First-principles data

gaseous BiI⁻, doublet, anion of: bismuth monoiodide | r2SCAN-D4//ωB97X-D3(BJ) (remark: a ground state's spin is unsure) | electronic energy of the quartet relative to the doublet: -0.04 eV
single In atom on free-standing monolayer 1H-MoSe2 with one Se of the top layer substituted by O, adsorbed from above, 81-atom sheet supercell | HSE06+rVV10 on r2SCAN+rVV10 geometries (remark: the spin state depends on the k-mesh) | top filled electronic level, measured from the vacuum level on the side where the atom sits: -4.11 eV | lowest unoccupied molecular orbital (LUMO) energy with respect to the vacuum on the atom's side of the sheet: -3.72 eV
4-atom Ta cluster on the unpassivated (001) surface of β-Mo2N-type tetragonal W2N, most stable structure located, not reacted with the substrate | RPBE (remark: the same calculation in r2SCAN+rVV10 missed its lab check; rests on an intact structure that is metastable against reacting with the surface; the surface is metastable, as it has a lower form) | average adatom–adatom binding energy per atom of the cluster, isolated-adatom reference (positive = attractive): 0.75 eV | binding energy of one atom to the rest of the adsorbed cluster, relative to an isolated adatom (positive if bound): 1.63 eV | energy per atom relative to the bulk metal: 0.94 eV | per-atom atomisation energy of the adsorbed cluster into gas-phase atoms, leaving the clean slab: 6.54 eV | fragmentation energy, N → 2 + 2 atoms, both fragments adsorbed: 2.26 eV
amorphous InGaZnO4 of low density (4.75 g/cm³), Zn atom (bonded to 3 O; 3.89 Å from the defect) at an O vacancy (charge 0; the missing O was bonded to 2 Ga and 1 Zn; nearest metals Ga at 2.1 Å, Ga at 2.4 Å, Zn at 2.6 Å, In at 3.6 Å and In at 3.6 Å) | DFT (r2SCAN) (remark: such values missed their lab check; a learned potential made the glass) | ⁶⁷Zn C_Q: 48.7 MHz | electric-field-gradient (EFG) asymmetry η: 0.41
IrCl(CO)2(a) → Ir(CO)2(a) + Cl(a) on the Ir(111) facet | r2SCAN+rVV10//rev-vdW-DF2 (remark: this method puts whole depositions too far uphill) | reaction energy for separately adsorbed reactants and products: 0.13 eV
the reaction Mo(PF3)6(g) + 2 SiH3CH3(g) → MoSi2(s) + 6 PF3(g) + 2 H2(g) + 2 CH4(g) | rev-vdW-DF2 (remark: this method missed its lab check, putting depositions too far uphill) | ΔEel for the reaction: 0.75 eV | Gibbs free energy of reaction at 200 °C and 1 bar partial pressure of each gas: -4.44 eV | Gibbs free energy of reaction at 300 °C and 1 bar partial pressure of each gas: -5.44 eV | Gibbs free energy of reaction at 400 °C and 1 bar partial pressure of each gas: -6.42 eV
silicon interstitial in amorphous Ta4N, starting positions at the largest voids, after relaxation, mean over sites | DFT (r2SCAN) (remark: a learned potential made the glass) | Bader partial charge of silicon at rest, not at the saddle point: -1.09 e | volume assigned to silicon at rest by Bader partitioning of the charge density: 16.8 Å^3 | local magnetic moment of Si in the relaxed position: 0.0 μ_B | nearest-neighbour distance from Si at its equilibrium position: 2.40 Å
aqueous cleavage of the Ge-Ge bond of GeH3-GeH3 (a cluster model of germanium) by HF2⁻, direct mechanism with no adduct intermediate, 3 additional explicit waters, etchant concentration 1 mol/L | B3LYP-D4/C-PCM (remark: this method missed its lab check; rough, as its top isn't a saddle; ωB97M-V's barriers for Ge and SiGe are far above those from measured etch rates) | increase in Gibbs energy at 25 °C across the pair of points setting the barrier in ωB97M-V: 160.2 kJ mol⁻¹